DFT results

Calculations on gaseous FeF2(CO)3 (name: tricarbonyldifluoroiron) with ωB97X-D3(BJ) yield a largest C-Fe-F angle of 102 degrees and a F-Fe-F angle of 157 degrees.
Calculations on gaseous FeF(CO)4 (name: tetracarbonylfluoroiron) with ωB97X-D3(BJ) yield a largest C-Fe-F angle of 161 degrees.